Formula & System & Method & Remark & Transition level above valence band of monolayer MoS2 (+3/+2) [eV] & Transition level above valence band of monolayer MoS2 (+3/+1) [eV] & Transition level above valence band of monolayer MoS2 (+2/+1) [eV] \\
\hline
near-interface V_O–H defect in an a-HfO$_{2}$/ML MoS$_{2}$ stack & distance from interface 1 into the amorphous HfO$_{2}$: 1.1 Å & HISS & one site in one model; one charge is only metastable; the passivant doesn't stay bonded at the defect; includes a wider rearrangement of the stack; the same calculation in HSE06 missed its lab check & 6.60 & 2.51 & -1.58 \\